α-cristobalite SiO2(101) surface carrying 4.9 Si-H per nm², C atom (in C5H9O2; bonded to H and 2 C) of reacted acetylacetone (enol) (turned into C5H9O2 (with H from the slab, on Si)), areal coverage of 0.61 per square nanometer / r²SCAN ΔSCF on r²SCAN+rVV10 geometries (remark: not checked against measurements; other products may be lower) / C 1s core-level shift (CLS) referenced to the C with H and 2 C as bonded neighbors in an isolated Hacac molecule: -0.97 eV / initial-state part of the C 1s shift (relative to C bonded to H and 2 C in gaseous Hacac): -0.25 eV / final-state (screening) part of the C 1s shift (relative to C bonded to H and 2 C in gaseous Hacac): -0.72 eV